At the rVV10 level, C4H6Cl10Si4 (space group P-1) shows a formation energy of -0.8 eV/atom.
According to r²SCAN0, tetragonal bismuth titanate has a calculated band gap of 3.9 eV. As measured, Bi4Ti3O12 (phase not stated) has a band gap of 3.1 eV.